First-principles data

Crystal & Case & Functional & Remark & Uncorrected E$_{add}$(H) relative to the stoichiometric interface and H$_2$ at 0 K [eV per H added] \\
\hline
ferroelectric Pca2_1 ZrO$_2$(001) film sandwiched between Mo(110) electrodes under short-circuit conditions & 8 cation planes thick, bcc Mo strained to fit the film, abrupt single-domain model, polarization counted from cubic fluorite, with 1/2 H added for each outermost cation at its top interface, polarized toward the top interface & PBEsol on r2SCAN+rVV10 geometries & not checked against measurements; includes any change in the interface's reconstruction & -0.71 \\